Computed values

According to r²SCAN, Sr2Pb (Pnma) has a bulk modulus of 26 GPa.

According to r²SCAN, MAX-phase Ti2GaN has a logarithmic mean energy of the phonons that couple in r2SCAN of 28.4 meV and a product of λ and the phonons' mean square energy in r2SCAN of 411 meV².

According to GGA-PBEsol, an YBeSi(10-12) slab (P63/mmc) has a work function of 3.4 eV.

At the r²SCAN level, PdSi64 (P-43m) shows a bulk modulus of 97 GPa.